{"formula": "SiB2O5", "sg": "R32", "xc": "HSE06", "calculated band gap Eg [eV]": 7.8}
{"formula": "h-MnScO3", "xc": "r2SCAN+U", "calculated band gap Eg [eV]": 1.4}
{"formula": "copper(II) phosphate", "sg": "P-1", "xc": "HSE06", "calculated band gap Eg [eV]": 3.8}
{"formula": "NiRh2Pd2CdZn4", "sg": "P4/mmm", "xc": "HSE06", "calculated band gap Eg [eV]": 0.0}
{"formula": "Sr3VO5", "sg": "Imma", "xc": "r2SCAN+U", "calculated band gap Eg [eV]": 1.0}
{"formula": "Sr3MnO4", "sg": "Pmmm", "xc": "HSE06", "calculated band gap Eg [eV]": 0.0}
{"formula": "Pr2B4O8ICl", "sg": "P1", "xc": "HSE06", "remark": "4f levels left out", "calculated band gap Eg [eV]": 5.1}
{"formula": "HfGe2N4", "sg": "R-3m", "xc": "r²SCAN", "calculated band gap Eg [eV]": 1.6}
{"formula": "LaAl7V6O18", "sg": "R-3", "xc": "HSE06", "calculated band gap Eg [eV]": 3.3}
{"formula": "Si2B11P", "sg": "Cmc21", "xc": "HSE06", "calculated band gap Eg [eV]": 3.5}
{"formula": "K3Cu2F9", "sg": "R-3c", "xc": "r²SCAN", "calculated band gap Eg [eV]": 2.0}
{"formula": "SbAsS3", "sg": "Pnma", "xc": "G0W0 with spin-orbit coupling", "calculated band gap Eg [eV]": 1.9, "measured": "SbAsS3 (amorphous): optical gap 1.87 eV (film, 298 K, indirect allowed Tauc fit, after 532 nm laser illumination, optical transmission)"}